Simulation summary

| crystal | symmetry | theory | result |
|---|---|---|---|
| RbBiMnI6 | P312 | r²SCAN+U+rVV10 | magnetization M 0.00 μB per atom |
| Rh1 Sn1 | #62 | r2SCAN | Rh–Sn nearest-neighbor distance 2.66 Å |
| Al1 Au6 Ba2 Mg1 | #166 | r2SCAN | bandwidth of hyperbolic dispersion 0.00 eV; interband ε2 averaged over 800–2500 nm 30 |
| Al3 Fe1 La3 Si2 | #189 | r2SCAN | number of electrons in occupied 5d states per La atom 2.3; centroid of the occupied La 5d PDOS (EF = 0) -2.30 eV; number of electrons in occupied 4f states per La atom 0.2; centroid of the occupied La 4f PDOS (EF = 0) -1.53 eV; number of electrons in occupied 3d states per Fe atom 6.7; centroid of the occupied Fe 3d PDOS (EF = 0) -2.30 eV |
| Co1 Pd1 Y3 | #11 | r2SCAN | N(EF) 0.71 per eV per atom |
| Ba2SrO3 | Immm | r²SCAN shifted to the HSE06 gap | refractive index along the a axis at 589 nm 1.94; refractive index at 589 nm for light polarized along b 1.95; refractive index for 589 nm light polarised parallel to the c-axis 1.94 |
| Al4 Au2 Sr3 | #12 | r2SCAN | volume per atom 26.1 Å³ per atom |
| Ge1 Rb2 S1 Se1 Te1 | #12 | r²SCAN+rVV10 | Ge–Se nearest-neighbor distance 2.30 Å; Ge–S nearest-neighbor distance 2.31 Å; Ge–Te nearest-neighbor distance 2.52 Å; Rb–Se nearest-neighbor distance 3.34 Å |